Formula	Space group	Case	Functional	Remark	Result
splitting of SiCl₃CH₃* into co-products CH₃* and SiCl₃* on the (111) face of iridium	-	-	harmonic transition-state theory on r2SCAN+rVV10//rev-vdW-DF2	the same calculation in rev-vdW-DF2 missed its lab check on barriers; only an estimate, as no saddle converged	log₁₀ of the forward rate constant kf (s⁻¹) at 200 °C 6.2; log₁₀ of the forward rate constant kf (s⁻¹) at 300 °C 7.2; log₁₀ of the forward rate constant kf (s⁻¹) at 400 °C 7.9; lg(k_rev/s⁻¹) at 300 °C, site-normalised, unit coverages -3.7; log10 γ at 300 °C, γ = reaction probability per gas-surface collision -3.1
amorphous indium gallium zinc oxide with an atomic ratio of In:Ga:Zn = 4:2:3	-	Zn atom (bonded to 4 O; 3.67 Å from the defect) at an O vacancy holding two H (charge +2; as one H on metal and a hydroxyl; the missing O was bonded to 3 In; nearest metals In at 2.0 Å, In at 2.2 Å, In at 2.2 Å, Ga at 3.0 Å and Zn at 3.1 Å)	LAK on r2SCAN geometries	such values missed their lab check; a learned potential made the glass	QCC C_Q for Zn-67 -31.3 MHz
bare, unpassivated amorphous InGaZnO₄	-	Cl atom (in Cl3Si; bonded to Si; one of 2 alike) of reacted SiCl4 (split into Cl3Si (on O and Zn) and Cl (on Ga)), at a coverage of 0.86/nm²	r2SCAN ΔSCF on r2SCAN+rVV10 geometries	its lab check passed, but had no case like this; one small patch, and a learned potential made the glass; other products may be lower	BE(Cl 2p3/2) relative to E_vac of the surface prior to adsorption (single-line experimental calibration) 205.89 eV
oxygen-deficient ferroelectric o-phase HfO₂ (Pca2_1), uncompensated, O-site vacancy fraction 1.56%	-	constrained to polar-phase (111) (ε_biaxial = 0%), own most stable orientation, Hf₃₂O₆₃ per cell	r2SCAN+rVV10	-	effective CN of Hf 6.7; average bond distance of Hf to its bonded neighbors 2.130 Å; effective CN of O 3.4; average bond distance of O to its bonded neighbors 2.129 Å
a single Ru adatom on W(110) with Zr in a quarter of its top layer	-	-	RPBE	the same calculation in r2SCAN+rVV10 missed its lab check on metal adatoms; the added element's arrangement is assumed	adatom binding energy relative to the free atom (negative = bound) -6.234 eV
free-standing (111) slab of polar orthorhombic (Pca21) HfO₂ with 8 cation layers	-	c as the polar axis, uptake of 4 H₂O per surface plus transfer of 1 H⁺ from the positive to the negative surface, cell area 45 Å²	r2SCAN+rVV10	not checked against measurements; the lowest empty level may be a vacuum state; some molecules are loosely bound and turn easily; sensitive to the arrangement of H; the k-mesh can miss a band edge	electron affinity (positive polarization face) 1.68 eV; E_vac − E_CBM at the negative polar face 0.49 eV; calculated bandgap energy (counting any surface states) 4.48 eV
amorphous Si3N4 with 4.3 NH2 and 4.3 NH per nm²	-	HfCl4 adsorbed on a full inhibitor layer of trichloro(propyl)silane (bound by Si(nPr)Cl3 + H* → SiC3H7Cl2* + HCl; 2.6 per nm²), less one molecule per cell,, 1.16 nm² cell	transition-state theory on optB88-vdW//r2SCAN+rVV10	not checked against measurements; one patch of a glass that a learned potential made; the slab has a lower form; with estimated vibrations	log10 of the molecular desorption rate constant in s⁻¹ at 150 °C 11.0; log10 of the molecular desorption rate constant in s⁻¹ at 250 °C 12.5
an isolated pair of neutral Fe and Cs atoms	-	lowest electronic state found, relative to the separate atoms	scalar-relativistic PBE0	not checked against measurements	interatomic potential at 2.2 Å 0.905 eV; interatomic potential at 2.4 Å 0.181 eV; interatomic potential at 2.6 Å -0.221 eV
amorphous indium gallium zinc oxide with an atomic ratio of In:Ga:Zn = 1:3:6	-	O atom (bonded to 2 In and 2 Zn; 2.91 Å from the defect) at interstitial H (charge -1; as H on metal; nearest metals Zn at 1.7 Å, In at 1.9 Å, Zn at 2.8 Å, Zn at 2.9 Å and Zn at 3.2 Å)	DFT-r2SCAN	such values missed their lab check; a learned potential made the glass; usually not the lowest form at this charge	¹⁷O NMR quadrupolar coupling parameter C_Q 2.34 MHz; ηQ 0.78
gaseous Si(NMe2)2(NEtMe)	-	name: bis(dimethylamido)(ethylmethylamido)silicon	B2GP-PLYP-D3(BJ)//ωB97X-D3(BJ)	not checked against measurements	IE_v 6.05 eV; adiabatic ionisation potential (AIP) 4.76 eV; vertical EA 0.01 eV; EA_ad 0.96 eV; anion vertical electron detachment energy (VEDE) 1.72 eV
H₂O + SiCl(OH)₃ → HCl + Si(OH)₄ (in water)	-	undissociated solutes at 1 mol L⁻¹ in pure water, no explicit solvent molecules	PBE0-D3(BJ)/SMD//B3LYP-D4	checked against only a few measurements	Gibbs free energy of reaction at 25 °C -4.7 kJ/mol
amorphous In-Ga-Zn oxide (In:Ga:Zn = 3:1:1)	-	O atom (bonded to 1 In and 3 Zn; 3.84 Å from the defect) at interstitial H (charge -1; as a hydroxyl; nearest metals Zn at 2.3 Å, Zn at 2.5 Å, In at 2.5 Å, In at 2.8 Å and Ga at 3.0 Å)	LAK on r2SCAN geometries	such values missed their lab check; a learned potential made the glass; metals trap two of the electrons, and in HSE06 such forms are almost never as stable as charge +1; includes a lasting rearrangement of the glass	¹⁷O NMR quadrupolar coupling parameter C_Q 3.08 MHz
β-Ga2O3	C2/m	vacancy of Ga, on the Ga site with 4 O neighbours at a mean 1.84 Å, net spin 2 μB at charge +1 and 1 μB at charge 0	HISS	the same atoms are lower as another defect; one charge is never the lowest (negative U); such values missed their lab check	vertical emission energy for radiative electron capture at charge state +1 1.51 eV; optical ionization energy (vertical) for electron detrapping from charge 0 4.49 eV
α-cristobalite SiO₂(101) with a surface fluorine density of 4.9 nm⁻²	-	etch step (*O)2SiF2 + FNO(g) → (*O)SiF3 + *ONO (FNO breaking the Si-O back bond; once the site has reacted with 1 HF), 1.63 nm² surface cell	transition-state theory on RPBE//r2SCAN+rVV10	r2SCAN+rVV10 missed its lab check on barriers; a lower path may exist	log10 of the forward rate per vacant site (s⁻¹) from the gas at a reactant partial pressure of 1 Torr and 25 °C -16.9; log10 of the forward rate per vacant site (s⁻¹) from the gas at a reactant partial pressure of 1 Torr and 250 °C -9.4; log10 of the forward rate per vacant site (s⁻¹) from the gas at a reactant partial pressure of 1 Torr and 600 °C -5.2
CHOH adsorbed on Ru(0001) precovered with 5.9 CO per nm²	-	1.02 nm² cell	rev-vdW-DF2	an adsorbed state may be short-lived	shortest interfacial C–Ru bond, adsorbate C to surface Ru 2.04 Å; shortest interfacial O–Ru bond, adsorbate O to surface Ru 2.23 Å; C–H bond length in the adsorbate 1.10 Å; C–O bond length in the adsorbate 1.44 Å; O–H bond length in the adsorbate 0.99 Å
dissociation of adsorbed PO into O and P adatoms on Si-terminated IrSi(011) (lattice constants b < a < c)	-	-	harmonic transition-state theory on r2SCAN+rVV10//rev-vdW-DF2	the same calculation in rev-vdW-DF2 missed its lab check on barriers	log₁₀ of the forward rate constant kf (s⁻¹) at 200 °C -2.3; log₁₀ of the forward rate constant kf (s⁻¹) at 300 °C 0.4; log₁₀ of the forward rate constant kf (s⁻¹) at 400 °C 2.4; lg(k_rev/s⁻¹) at 300 °C, site-normalised, unit coverages 9.6